free-standing Hf0.5Zr0.5O2 slab (parent phase: antipolar orthorhombic Pbca, orientation: (100), cation layers: 6), orientation given in the axes of a 10.0 × 5.2 × 5.1 Å cell, Hf planes alternating with Zr planes, both faces clean / HSE06 on r²SCAN+rVV10 geometries (remark: not checked against measurements; it may have no barrier to the lower form; only metastable) / specific surface energy (mean of both faces) 1.8 J m-2 / energy with respect to the bulk monoclinic (P21/c) phase 563.9 meV per cation / absolute vacuum-level difference between the two surfaces 0.00 eV
Ti (P63/mmc), (11-27) surface, unreconstructed, vicinal to (0001) / LDA on rescaled PBEsol geometries (remark: not checked against measurements) / specific surface energy 2.4 J m-2; vs experiment: Ti (phase not stated): mean surface energy 1.7 J/m² (high temperature, printed temperature unit doubtful)